Computed values

Zr₆AlO (R3̄, rhombohedral) was studied in phonons alone in r²SCAN, at 300 K, where its electron MFP at 300 K (r²SCAN, incl. SOC correction if any) equals 1.9 nm and its phonon contribution to the electrical resistivity at 300 K equals 105.53 μΩ cm.

In₃Se₄ (R3̄m, rhombohedral) was studied in phonons alone in r²SCAN, at 300 K, where its electron MFP at 300 K (r²SCAN, incl. SOC correction if any) equals 5.1 nm and its r2SCAN electron-phonon resistivity at 300 K, SOC-corrected where applicable equals 99.30 μΩ cm.

Ti₂ZnN (Cmcm, orthorhombic) was studied in phonons alone in r²SCAN, at 300 K, where its electron MFP at 300 K (r²SCAN, incl. SOC correction if any) equals 3.8 nm and its r2SCAN electron-phonon resistivity at 300 K, SOC-corrected where applicable equals 54.64 μΩ cm.

Within phonons alone in r²SCAN, at 300 K, Zr₃NiO (Cmcm, orthorhombic) is found to have an electron MFP at 300 K (r²SCAN, incl. SOC correction if any) of 2.7 nm and a phonon contribution to the electrical resistivity at 300 K of 66.65 μΩ cm.

Sc₆CN₂ (C2/m, monoclinic) was studied in phonons alone in r²SCAN, at 300 K, where its electron MFP at 300 K (r²SCAN, incl. SOC correction if any) equals 6.4 nm and its phonon contribution to the electrical resistivity at 300 K equals 31.40 μΩ cm.

Within phonons alone in r²SCAN, at 300 K, GaTi₃N₂ (P6₃/mmc, hexagonal) is found to have an electron MFP at 300 K (r²SCAN, incl. SOC correction if any) of 2.8 nm and a r2SCAN electron-phonon resistivity at 300 K, SOC-corrected where applicable of 76.56 μΩ cm.

Within the Boltzmann equation for a metal (on r²SCAN's electron-phonon coupling, with PBEsol's spin-orbit correction), Ac3Cu2Si4 (C2/m) is found to have an electron MFP at 300 K (r²SCAN, incl. SOC correction if any) of 5.4 nm, a r2SCAN electron-phonon resistivity at 300 K, SOC-corrected where applicable of 56.34 μΩ cm, a r2SCAN resistivity of a square wire of width 8 nm at 300 K, including any spin-orbit correction of 58.8 μΩ cm, a Drude transport lifetime τtr at T = 300 K of 12.0 fs, a resistivity anisotropy ρ_max/ρ_min (r2SCAN, with any spin-orbit correction) of 3.76 and an electrical resistivity due to phonon scattering at 300 K in the direction of highest conductivity (r²SCAN plus any spin-orbit coupling correction) of 39.84 μΩ cm.

AgSb₃ (R3̄m, rhombohedral) was studied in the Boltzmann equation for a metal (on r²SCAN's electron-phonon coupling, with PBEsol's spin-orbit correction), where its electron MFP at 300 K (r²SCAN, incl. SOC correction if any) equals 4.4 nm, its r2SCAN electron-phonon resistivity at 300 K, SOC-corrected where applicable equals 24.64 μΩ cm, its r2SCAN resistivity of a square wire of width 8 nm at 300 K, including any spin-orbit correction equals 35.5 μΩ cm, its r2SCAN Drude scattering time τ of electrons at 300 K, including any SOC correction equals 3.7 fs, its resistivity anisotropy ρ_max/ρ_min (r2SCAN, with any spin-orbit correction) equals 1.20 and its electrical resistivity due to phonon scattering at 300 K in the direction of highest conductivity (r²SCAN plus any spin-orbit coupling correction) equals 21.88 μΩ cm.